An O atom (bonded to 2 In and 1 Ga at 1.81 to 2.12 Å) in amorphous-phase InGaZnO<sub>4</sub> (quenched, defect-free, sample ID 3) was studied in LAK on r²SCAN geometries (remark: such values missed their lab check; a learned potential made the glass), where its ¹⁷O quadrupolar coupling constant C_Q equals 4.98 MHz.